DFT results

Crystal; Space group; System; Theory; Volume [Å³/atom]
C₂Cl₄N₃P; Cmcm, orthorhombic; at 1.5 GPa; rVV10; 17.6